Computed values

The (11-20) face of ordered In0.5Al0.5P0.5Sb0.5 [R3m, no. 160] (6.4 Å film) was studied in revTPSS (remark: doubtful: it includes the strain energy of another functional's geometry), where its surface energy per unit area equals 0.59 J/m^2.